{"formula": "potassium thallium chloride K2TlCl3", "sg": "Immm, No. 71", "case": "(001) facet, film thickness 6.7 Å", "xc": "r2SCAN", "computed band gap [eV]": 4.00}
{"formula": "LaZn2In intermetallic", "sg": "Pmma, No. 51", "case": "(001) facet, film thickness 15.3 Å", "xc": "r2SCAN+SOC", "computed band gap [eV]": 0.00}
{"formula": "BrCuO2(11-20) surface", "sg": "R-3m, No. 166", "case": "film thickness 6.3 Å", "xc": "HISS", "remark": "doubtful", "computed band gap [eV]": 0.59}
{"formula": "zirconium cobalt germanide ZrCoGe", "sg": "Pnma, No. 62", "case": "(001) facet, film thickness 10.7 Å", "xc": "LDA", "computed band gap [eV]": 0.00}
{"formula": "tungsten rhenium sulfide WReS4", "sg": "P-1, No. 2", "case": "two-dimensional structure, number of layers: 2", "xc": "HSE06+D3(BJ)", "computed band gap [eV]": 0.49}
{"formula": "HfPtNiZn intermetallic", "sg": "I-4m2, No. 119", "case": "(100) facet, film thickness 4.0 Å", "xc": "HSEsol", "computed band gap [eV]": 0.00}
{"formula": "Y5ScAl4", "sg": "P4/mmm", "xc": "HSE06", "computed band gap [eV]": 0.00}
{"formula": "Pb4S3Se", "sg": "Cmmm, No. 65", "xc": "B1WC", "computed band gap [eV]": 0.93}
{"formula": "barium palladium oxide BaPdO3", "sg": "C2/m, No. 12", "xc": "HISS+SOC", "computed band gap [eV]": 4.18}
{"formula": "Ba2NiGe", "sg": "R3m", "case": "(11-20) surface, 8.5 Å film", "xc": "r2SCAN", "computed band gap [eV]": 0.00}
{"formula": "calcium copper oxide Ca2Cu3O5", "sg": "Cmmm, No. 65", "case": "(100) facet, film thickness 3.8 Å", "xc": "HISS", "computed band gap [eV]": 0.00}
{"formula": "CrMoPt6 intermetallic", "sg": "P-6m2, No. 187", "xc": "r2SCAN", "computed band gap [eV]": 0.00}
{"formula": "HfSTe", "sg": "Pm, No. 6", "case": "two-dimensional structure, number of layers: 2", "xc": "MVS", "remark": "doubtful: the gap is so narrow that the bands may be crossed or inverted", "computed band gap [eV]": 0.11}
{"formula": "Cd4Mg2S2Se3Te", "sg": "Cm, No. 8", "xc": "MS0", "computed band gap [eV]": 1.48}
{"formula": "titanium copper hydride Ti2CuH2", "sg": "I4/mmm, No. 139", "case": "(100) facet, film thickness 9.3 Å", "xc": "OFR2", "computed band gap [eV]": 0.00}
{"formula": "silver copper aluminum telluride AgCuAl2Te4", "sg": "I-42m, No. 121", "case": "(100) facet, film thickness 6.1 Å", "xc": "PBEsol+D3(BJ)", "computed band gap [eV]": 0.82}
{"formula": "Cd2SeTe", "sg": "Pmc21", "case": "(110) surface, 11.5 Å film", "xc": "HSE06", "computed band gap [eV]": 1.99}
{"formula": "copper platinum antimonide CuPtSb", "sg": "Cmce, No. 64", "case": "(001) facet, film thickness 9.7 Å", "xc": "r2SCAN", "computed band gap [eV]": 0.00}
{"formula": "LaCo2Ga5 intermetallic", "sg": "Immm, No. 71", "case": "(010) facet, film thickness 6.8 Å", "xc": "HSE06", "computed band gap [eV]": 0.00}
{"formula": "Y2Pt2In3 intermetallic", "sg": "C2/m, No. 12", "case": "(100) facet, film thickness 9.5 Å", "xc": "MVS", "computed band gap [eV]": 0.00}
{"formula": "MnCo5Ga2 intermetallic", "sg": "I4/mmm, No. 139", "case": "(100) facet, film thickness 10.0 Å", "xc": "HSE06", "computed band gap [eV]": 0.00}
{"formula": "yttrium silver selenide YAgSe2", "sg": "P-3m1, No. 164", "case": "(11-20) facet, film thickness 12.1 Å", "xc": "HSE06", "computed band gap [eV]": 2.37}
{"formula": "CdPbSe2Sn2Te2", "sg": "Pmmm, No. 47", "xc": "WC", "computed band gap [eV]": 0.00}
{"formula": "molybdenum dinitride (MoN2)", "sg": "P-6m2, No. 187", "case": "(11-20) facet, film thickness 11.5 Å", "xc": "HSE06", "computed band gap [eV]": 0.00}